Calculated properties

Crystal, Symmetry, Case, Functional, Remark, Result
"HfCp(NMe2)3 adsorbed on Ir(111), with a quarter layer of O in fcc hollows (2×2)", -, "coverage 0.98 per nm², intact", r2SCAN+rVV10, not checked against measurements, adsorption energy (negative if bound) -2.41 eV
NMe3 adsorbed on bare RuO2(110), -, "coverage 0.85 per nm², intact", vdW-DF2, -, shortest bond from adsorbate N to surface Ru 2.41 Å
silicon on Sc sites in the Al3Sc(111) / Ti-terminated TiN(111) coincidence interface, -, "area per solute 0.87 nm², supercell with 1:4 surface cells, rotation angle 0°, in-plane strains in TiN of -3.4% and -3.4%", GGA-PBEsol, "the same calculation in r2SCAN missed its lab check; an idealized interface, with no sites tried inside the TiN; the conductor would break within itself first", Rice-Wang change in the work of separation per solute atom (negative if embrittling) (solute on the Al3Sc fracture surface) 0.94 eV
bare copper(111), -, "reaction HfCp(NMe2)3 → Hf(C5H5)(NMe2)2* + NMe2* (HfCp(NMe2)3 = (cyclopentadienyl)tris(dimethylamido)hafnium) at a full inhibitor layer of pyridine (bound by pyridine → C5H4N* + ½ H2; 4.7 per nm²), surface cell area 1.48 nm²", optB88-vdW//r2SCAN+rVV10, "not checked against measurements; a surface atom is drawn up, over an unknown barrier; from a constrained structure, not a true saddle", "transition-state energy (relative to the separated reactants) 2.53 eV; activation barrier (from the adsorbed state) 3.35 eV; shift of the transition-state energy by the inhibitor (inhibited less uninhibited surface, each at its best site) 2.92 eV"
wurtzite GaN with Ca on 16.7% of the cation sites and Ta on 8.33% of the cation sites, -, "stress-free, one quasi-random Ga36Ca8Ta4N48 cell, uniform polarization reversal through the layered hexagonal structure", HSE06 on r2SCAN+rVV10 geometries, not checked against measurements, switching barrier 333.4 meV per formula unit
"polar orthorhombic (Pca21) Hf0.5Zr0.5O2 with Ga on 6.25% of the cation sites, Sc on 6.25% of the cation sites and compensating vacancies on 3.12% of the O sites", -, "stress-free, one quasi-random Hf14Zr14Ga2Sc2O62 cell, single domain, axis 1 the long one and 3 along the polarization as counted from fluorite", DFT-LDA, not checked against measurements; a more distorted form of the stress-free polar phase is lower, elastic constant C44 68 GPa; elastic constant C55 66 GPa; elastic constant C66 97 GPa
a 5-atom Ni cluster on Co(0001), -, "lowest form found, unreacted with the surface", RPBE, the same calculation in r2SCAN+rVV10 missed its lab check, binding energy per atom against isolated adatoms (positive if bound) 0.40 eV; energy to detach one atom as an isolated adatom 0.69 eV; energy per atom relative to the bulk metal 0.46 eV; binding energy per atom against free atoms (positive if bound) 3.68 eV; energy to split into adsorbed clusters of 3 and 2 atoms 0.91 eV
gas-phase dissociation Si(NH2)(OMe)⁺ → Si(NH2) + OCH3⁺ (rearranged), -, -, ωB97M-V//ωB97X-D3(BJ), not checked against measurements, dissociation energy at 0 K 3.41 eV
gas-phase reaction AsF2 → AsF + F, -, -, ωB97M-V//PBE0-D3(BJ), -, bond dissociation enthalpy at 298 K 445.9 kJ/mol; Gibbs energy of reaction at 298 K and 1 bar 411 kJ/mol; Gibbs energy of reaction at 500 K and 1 bar 386 kJ/mol; Gibbs energy of reaction at 700 K and 1 bar 362 kJ/mol
diffusion of the Sc vacancy in bulk Al3Sc, -, -, RPBE, the same calculation in r2SCAN missed its lab check, migration barrier 3.23 eV
reaction Ti(N(CH3)2)4(g) + 1/2 [AlCl3]2(g) + 3/2 H2(g) → TiAl(s) + 2 HN(CH3)2(g) + 2 CH3NCH2(g) + 3 HCl(g), -, -, CCSD(T) with measured sublimation enthalpies and rev-vdW-DF2's formation energy of the solid, -, reaction enthalpy at 298 K 6.91 eV
a-SiOCN containing 11 at.% H (Si40O40N18C10H14 cell), -, "one Ne atom, at the bottleneck of one simulation cell, in a ring of 11 Si, 2 C, 2 N and 7 O atoms, centered 2.25 Å from the nearest atom of the unperturbed glass, shortest contact Ne–H 2.30 Å", r2SCAN+rVV10, "not checked against measurements; the glass is a bond-switching model; the top is approximate, as no saddle converged", "barrier to permeation (highest point of the easiest path through the glass, relative to the free gas) -0.04 eV; barrier to diffusion (highest point of the easiest path through the glass, relative to the lowest site) 0.09 eV; zero-point correction to the barrier to permeation 0.02 eV"
a-Si3N4 slab terminated by NH2 (4.3 nm⁻²) and NH (4.3 nm⁻²), -, "HfI4 adsorbed on a full inhibitor layer of acetylacetone (enol) (bound by Hacac + NH2* → C5H7O2* + NH3; 3.4 per nm²), less one molecule per cell,, surface cell area 1.16 nm²", transition-state theory on r2SCAN+rVV10, not checked against measurements; one patch of a glass that a learned potential made; the slab has a lower form; with estimated vibrations, Arrhenius activation energy of molecular desorption (250 °C) 1.62 eV; log10 of the prefactor of molecular desorption in s⁻¹ (250 °C) 18.2; log10 of the rate constant of molecular desorption in s⁻¹ (150 °C) -1.1; log10 of the rate constant of molecular desorption in s⁻¹ (250 °C) 2.6; log10 of the rate constant of molecular desorption in s⁻¹ (350 °C) 5.1
bare α-Al2O3(0001), -, "reaction AlCl3* + CO(g) → AlCl3(CO)* at a top Al atom (originally bonded to 3 O), 1.37 nm² cell", ωB97M-V//r2SCAN+rVV10, not checked against measurements; a state may be metastable, reaction energy of the ligand's uptake 2.37 eV
amorphous InGaO_x (In/Ga = 1/2), -, "O atom (bonded to 2 In and 1 Ga; 1.64 Å from the defect) at an O vacancy (charge +2; the missing O was bonded to 1 In and 2 Ga; nearest metals Ga at 1.7 Å, Ga at 1.9 Å, In at 2.2 Å, In at 3.2 Å and Ga at 3.5 Å)", r²SCAN, "not checked against measurements; a learned potential made the glass; without the cell's charged background, about 0.2 eV higher per unit of positive charge; with the core hole its sign may differ", initial-state O 1s binding-energy shift (relative to its element's mean in the defect-free film) -0.36 eV; initial-state O 1s binding-energy shift (relative to the same atom without the defect) 0.24 eV
isolated GaN(10-10) slab of 6 cation planes built from the P6_3mc wurtzite phase, -, "under +2% biaxial strain, clean surfaces", one-shot HSE06 on r2SCAN+rVV10 orbitals and geometries, this method missed its lab check; the k-mesh can miss a band edge, "ionisation energy (from the bulk band edge, mean of both faces) 6.47 eV"
BaPd2Sb2, P4/nmm, r2SCAN lattice parameters and atomic positions, LAK, -, "product ρλ of resistivity and mean free path (constant mean free path, along a) 12.6 ×10⁻¹⁶ Ω m²; product ρλ of resistivity and mean free path (constant mean free path, along c) 65.3 ×10⁻¹⁶ Ω m²; product ρλ of resistivity and mean free path (constant mean free path, from the conductivity's mean over directions) 17.2 ×10⁻¹⁶ Ω m²"
Bi adatom on Ti(0001), -, no reaction with the surface, r2SCAN+rVV10, this method missed its lab check; the slab's magnetism may be an artefact, binding energy against the free atom (positive if bound) 4.09 eV
gas-phase dissociation HNEtMe → C2H5 + NHMe, -, parent molecule: ethylmethylamine, r2SCAN-D4//ωB97X-D3(BJ), not checked against measurements, bond dissociation energy at 0 K 3.05 eV
a-HfO2 overlayer on an a-Al2O3 underlayer, -, heterointerface 1, TASK, one small model of the interface; the same calculation in HSE06 missed its lab check, valence band offset (VBM of amorphous HfO2 less that of amorphous Al2O3) 0.10 eV; conduction band offset (CBM of amorphous Al2O3 less that of amorphous HfO2) 0.70 eV
"Ru(0001), with a quarter layer of O in hcp hollows (2×2)", -, "tetrakis(ethylmethylamido)hafnium adsorbed, 1.01 nm² cell", RPBE//r2SCAN+rVV10, not checked against measurements; crowded by its periodic images, molecular adsorption energy (negative if bound) 1.42 eV
ScAl, Pm-3m, 0.2 at.% excess Sc, PBEsol + dilute-defect thermodynamics, the same calculation in r2SCAN missed its lab check on diffusion in compounds; a lower path may exist, "effective activation energy at 300 °C of diffusion by the Sc interstitial, formation plus migration 4.46 eV"
6-layer WS2 slab with the stacking sequence AbA BcB CaC AbA BcB CaC, -, "stacking listed bottom to top, anions in uppercase", optB86b-vdW, not checked against measurements, mean electrostatic potential at layer 2's atoms minus layer 1's (from the bottom) -49.6 mV; mean electrostatic potential at layer 3's atoms minus layer 2's (from the bottom) -57.6 mV; mean electrostatic potential at layer 4's atoms minus layer 3's (from the bottom) -57.8 mV; mean electrostatic potential at layer 5's atoms minus layer 4's (from the bottom) -57.8 mV; mean electrostatic potential at layer 6's atoms minus layer 5's (from the bottom) -64.4 mV
"polar orthorhombic (Pca2_1) HfO2, V on 12.5% of cation sites, compensating cation vacancies on 3.12% of cation sites", -, "fully relaxed (zero stress), one Hf27V4O64 SQS realization, single ferroelectric domain, Voigt axes 1 ∥ long lattice vector and 3 ∥ P counted from fluorite", r2SCAN+rVV10, not checked against measurements, "piezoelectric constant d33 -2.7 pm/V; piezoelectric constant d31 -6.6 pm/V; piezoelectric constant d32 -0.9 pm/V; piezoelectric constant d15 -7.4 pm/V; piezoelectric constant d24 9.6 pm/V; piezoelectric constant d33,f of a clamped film (along c) -4.52 pm/V"